| compound | system | method | result |
|---|---|---|---|
| isolated neutral Sb–Tl atom pair | lowest electronic state identified | scalar-relativistic r²SCAN | E_HOMO at R = 0.9 Å -1.96 eV; E_HOMO at R = 1 Å -3.14 eV; E_HOMO at R = 1.1 Å -5.72 eV; E_HOMO at R = 1.2 Å -7.00 eV; E_HOMO at R = 1.3 Å -6.56 eV; E_HOMO at R = 1.4 Å -6.26 eV |
| isolated neutral Kr–I atom pair | lowest electronic state identified | scalar-relativistic r²SCAN | E_HOMO at R = 0.7 Å -3.67 eV; E_HOMO at R = 0.8 Å -2.97 eV; E_HOMO at R = 0.9 Å -2.61 eV; E_HOMO at R = 1 Å -2.27 eV; E_HOMO at R = 1.1 Å -1.91 eV; E_HOMO at R = 1.2 Å -1.55 eV |